| Compound | Symmetry | Functional | Remark | Energy of mixing ΔE$_{mix}$ (reference states: Nb$_3$In and Nb$_3$Cd, both in space group Pm$\bar{3}$n) [meV atom⁻¹] |
|---|---|---|---|---|
| CdInNb$_6$ | Pm$\bar{3}$, no. 200 | PBEsol | doubtful: the cell and its end members may not have kept one structure | 4.334 |